{"compound": "boron orthophosphate", "space_group": "I222", "system": "under uniaxial strain of +3% in the [100] direction", "method": "PBE+D3(BJ)", "m_e* [mₑ]": 0.59}
{"compound": "Y3Ni13C2 (yttrium nickel carbide)", "space_group": "P6/mmm", "method": "GGA-PBE", "atomic volume [A^3/atom]": 12.7}